Computed values

Task: estimate the rev-vdW-DF2 result for tBuOH adsorbed on bare Co(0001) (coverage 1.19 per nm², intact).
Answer: closest bonding distance of adsorbate O to surface Co 2.15 Å